Calculated properties

r2SCAN meta-GGA gives TiCrAlC (space group P-6m2) (ordering with P3m1 symmetry, 0% of pairs unlike) a theoretical band gap of 0.00 eV.

HSE06@PBE predicts that Mg$_2$SiO$_4$ (magnesium orthosilicate) (space group P-3m1) (initial structure: C2/m) has a theoretical band gap of 6.33 eV. Experiment gives Mg2SiO4 (forsterite, Pnma) an optical gap of 7.5 eV (single crystal, onset of absorption, possibly excitonic, band gap may be higher, optical transmission).